Calculated properties

r2SCAN meta-GGA gives YZrN2 (P4/mmm) an enthalpy of formation of -1.93 eV/atom.

HSE06 hybrid DFT gives HfZr2C (Cmmm) (remark: doubtful: it includes the strain energy of another functional's geometry) an enthalpy of formation of -0.48 eV/atom.